First-principles data

iridium [Fm-3m], constant hydrostatic P = 8 GPa, tension ∥ [100], other σij relaxed, σ and ε referenced to the state under P alone by r²SCAN (remark: past the first instability in r2SCAN) -> lateral strain normal to both the tensile axis and [010] at 27.5% elongation -5.6 %, lateral strain normal to both the tensile axis and [010] at 30% elongation -6.0 %, lateral strain normal to both the tensile axis and [010] at 32.5% elongation -6.4 %
W [Im-3m], under a constant hydrostatic pressure of 8 GPa, in tension along [100], other stresses relaxed, stress and strain counted from the hydrostatic state by r²SCAN -> lateral strain in the [010] direction at 15% elongation -4.5 %, lateral strain in the [010] direction at 17.5% elongation -5.4 %